[DD-r2SCANH with spin-orbit coupling] hexagonal Y₂O₂S [P-3m1]: excess of the least direct gap over the band gap by DD-r2SCANH = 0.24 eV
[DD-r2SCANH with spin-orbit coupling] Y₃GaO₆ [Cmc2₁]: excess of the least direct gap over the band gap by DD-r2SCANH = 0.12 eV
[DD-r2SCANH with spin-orbit coupling] Ag₂BiGa₂Al₇S₁₆ [C2]: excess of the least direct gap over the band gap by DD-r2SCANH = 0.43 eV
[DD-r2SCANH with spin-orbit coupling] La2GeS5 [P21/c]: excess of the least direct gap over the band gap by DD-r2SCANH = 0.17 eV
[DD-r2SCANH with spin-orbit coupling] Cd₂Ge₂As₃P [C2]: excess of the least direct gap over the band gap by DD-r2SCANH = 0.00 eV
[DD-r2SCANH] CaBe₂P₂ [P-3m1]: excess of the least direct gap over the band gap by DD-r2SCANH = 0.78 eV
[DD-r2SCANH with spin-orbit coupling] MgCd₂Te₃ [Cc]: excess of the least direct gap over the band gap by DD-r2SCANH = 0.00 eV
[DD-r2SCANH with spin-orbit coupling] monoclinic Cu₂GeS₃: excess of the least direct gap over the band gap by DD-r2SCANH = 0.00 eV
[DD-r2SCANH with spin-orbit coupling] CdBe₄Te₅ [I-4m2]: excess of the least direct gap over the band gap by DD-r2SCANH = 0.00 eV
[DD-r2SCANH with spin-orbit coupling] Lu₆WO₁₂ [R-3]: excess of the least direct gap over the band gap by DD-r2SCANH = 0.08 eV
[DD-r2SCANH with spin-orbit coupling] AgRhS2 [P21/m]: excess of the least direct gap over the band gap by DD-r2SCANH = 0.32 eV
[DD-r2SCANH] Ca6Si2O [P21/c]: excess of the least direct gap over the band gap by DD-r2SCANH = 0.35 eV